Calculated properties

| Compound | Space group | Case | Theory | Remark | Result |
|---|---|---|---|---|---|
| diamond (C) | - | Se at a substitutional site (Se$_{\mathrm{C}}$), net spin moment: 1 μB for charge +1, 0 μB for charge 0 | HISS | - | mass-weighted displacement ΔQ between the charge states (+1/0) 1.20 amu^½ Å; largest displacement of an atom between the charge states (+1/0) 0.12 Å |
| hexagonal GaN | - | Ca–P complex (Ca$_{\mathrm{Ga}}$–P$_{\mathrm{N}}$), total magnetic moment 1 μB for q = +2 and 0 μB for q = +1, metastable configuration at q = +2 | HISS | it has rearranged away from the named sites; one charge is never the lowest (negative U) | mass-weighted displacement ΔQ between the charge states (+2/+1) 2.15 amu^½ Å; largest displacement of an atom between the charge states (+2/+1) 0.16 Å |
| alpha-quartz SiO2 | P3221 | N on O's site next to interstitial Li, net spin 1 μB at charge -1 and 0 μB at charge -2, in a metastable form at charge -1 | DD-r²SCAN | one charge is never the lowest (negative U); the pair isn't bound at some charges | mass-weighted displacement ΔQ between the charge states (-1/-2) 10.74 amu^½ Å; largest displacement of an atom between the charge states (-1/-2) 1.23 Å |
| beta-Si$_{3}$N$_{4}$ | - | Mg–Ti complex (Mg$_{\mathrm{Si}}$–Ti$_{\mathrm{Si}}$), total magnetic moment 0 μB for q = 0 and 1 μB for q = -1, metastable configuration at q = -1 | hybrid DFT (HSE06) | - | mass-weighted displacement ΔQ between the charge states (0/-1) 3.46 amu^½ Å; largest displacement of an atom between the charge states (0/-1) 0.62 Å |
| rutile GeO$_{2}$ | - | Hg on the Ge site (Hg$_{\mathrm{Ge}}$), net spin moment: 0 μB for charge +2, 1 μB for charge +1 | HISS | - | mass-weighted displacement ΔQ between the charge states (+2/+1) 1.19 amu^½ Å; largest displacement of an atom between the charge states (+2/+1) 0.13 Å |
| an O vacancy near the interface of HfO2/SiO2 on Si(001) | - | 1.7 Å into the amorphous SiO2 from interface 3, the second interface of SiO2 with HfO2, at a site bonded to 2 Si | hybrid DFT (HSE06) | one site in one model; not converged with the cell's size; this method missed its lab check; includes rebonding | mass-weighted displacement ΔQ between the charge states (+2/0) 12.5 amu^½ Å |
| antiferrodistortive SrTiO$_{3}$ | - | Mo on the Ti site (Mo$_{\mathrm{Ti}}$), net spin moment: 0 μB for charge +2, 1 μB for charge +1 | DFT (r2SCAN) | depends on the cell's size; may include a distortion of the host itself | mass-weighted displacement ΔQ between the charge states (+2/+1) 1.50 amu^½ Å; largest displacement of an atom between the charge states (+2/+1) 0.07 Å |
| 4H-SiC | P63mc | Cl on C's site next to a vacancy of Si, on the hexagonal site of Si and the quasi-cubic site of C, net spin 1 μB at charge +2 and 2 μB at charge +1 | DFT (r2SCAN) | the spin is unsure; may be a broken-symmetry spin state | mass-weighted displacement ΔQ between the charge states (+2/+1) 0.72 amu^½ Å; largest displacement of an atom between the charge states (+2/+1) 0.07 Å |
| monoclinic Ga$_{2}$O$_{3}$ | - | Re on the Ga site (Re$_{\mathrm{Ga}}$), Ga site type: 6 × O at mean 2.00 Å, spin polarization 2 μB at q = +2 and 3 μB at q = +1 | DD-r²SCAN | - | mass-weighted displacement ΔQ between the charge states (+2/+1) 1.67 amu^½ Å; largest displacement of an atom between the charge states (+2/+1) 0.11 Å |
| rutile TiO$_{2}$ | P4$_{2}$/mnm | Os on the Ti site (Os$_{\mathrm{Ti}}$), net spin moment: 2 μB for charge 0, 1 μB for charge -1 | DD-r²SCAN | depends on the cell's size | mass-weighted displacement ΔQ between the charge states (0/-1) 2.34 amu^½ Å; largest displacement of an atom between the charge states (0/-1) 0.11 Å |
| alpha-Al$_{2}$O$_{3}$ | - | Re on the Al site (Re$_{\mathrm{Al}}$), net spin moment: 2 μB for charge +2, 3 μB for charge +1 | DD-r²SCAN | - | mass-weighted displacement ΔQ between the charge states (+2/+1) 1.09 amu^½ Å; largest displacement of an atom between the charge states (+2/+1) 0.12 Å |
| HfO$_{2}$ | Pca2$_{1}$ | interstitial O (O$_{\mathrm{i}}$), total magnetic moment 0 μB for q = +2 and 1 μB for q = +1, metastable configuration at q = +2 | HISS | one charge is never the lowest (negative U) | mass-weighted displacement ΔQ between the charge states (+2/+1) 6.19 amu^½ Å; largest displacement of an atom between the charge states (+2/+1) 0.68 Å |